{"formula": "HfCeGe₂O₈", "sg": "I4̄m2", "xc": "r2SCAN with spin–orbit coupling", "valence spin splitting [meV]": 0.00, "conduction spin splitting [meV]": 11}
{"formula": "KTl2In3Br6", "sg": "C2/m", "xc": "r2SCAN with spin–orbit coupling", "valence spin splitting [meV]": 0.00, "valence spin splitting coefficient α [eV Å]": 0.00, "conduction spin splitting [meV]": 0.00, "conduction spin splitting coefficient α [eV Å]": 0.00}
{"formula": "Cs₅InP₄Se₁₂", "sg": "P4₂/m", "xc": "r2SCAN with spin–orbit coupling", "valence spin splitting [meV]": 0.00, "valence spin splitting coefficient α [eV Å]": 0.00, "conduction spin splitting [meV]": 0.00, "conduction spin splitting coefficient α [eV Å]": 0.00}
{"formula": "Rb₂GaB₅O₁₀·4H₂O", "sg": "C222₁", "xc": "r2SCAN with spin–orbit coupling", "valence spin splitting [meV]": 0.00, "conduction spin splitting [meV]": 0.00}
{"formula": "potassium iridium hydride K₃Ir₂H₉", "sg": "P6₃/mmc", "xc": "r2SCAN with spin–orbit coupling", "valence spin splitting [meV]": 0.00, "valence spin splitting coefficient α [eV Å]": 0.00, "conduction spin splitting [meV]": 0.00, "conduction spin splitting coefficient α [eV Å]": 0.00}
{"formula": "Ba₇Sb₄O", "sg": "C2/m", "xc": "r2SCAN with spin–orbit coupling", "valence spin splitting [meV]": 0.00, "valence spin splitting coefficient α [eV Å]": 0.00, "conduction spin splitting [meV]": 0.00, "conduction spin splitting coefficient α [eV Å]": 0.00}
{"formula": "Na2BeSnCl6", "sg": "R3", "xc": "r2SCAN with spin–orbit coupling", "valence spin splitting [meV]": 3, "conduction spin splitting [meV]": 50, "conduction spin splitting coefficient α [eV Å]": 0.25}
{"formula": "potassium platinum telluride K₂PtTe₂", "sg": "Immm", "xc": "r2SCAN with spin–orbit coupling", "valence spin splitting [meV]": 0.00, "valence spin splitting coefficient α [eV Å]": 0.00, "conduction spin splitting [meV]": 0.00, "conduction spin splitting coefficient α [eV Å]": 0.00}